Simulation summary

## orthorhombic Be2 Cd4 Hg1 Mg1 Te8 (Imm2), applied [001]–[010] shear of +3.6%
HSE06 results
calculated electronic band gap: 1.67 eV

## rhombohedral La2 O6 Sn1 Sr1 (R3), R3 ordered phase, 71% dissimilar pairs
HSE06 results
remark: doubtful: a label or description may not fit the structure that was computed
calculated electronic band gap: 5.10 eV

## triclinic Al2 Se2 Te1 (P1)
HSE12 results
calculated electronic band gap: 3.20 eV

## Au5Ga3 (P4/mmm), on the lattice of Au5Al3
HSE06 results
calculated electronic band gap: 0.00 eV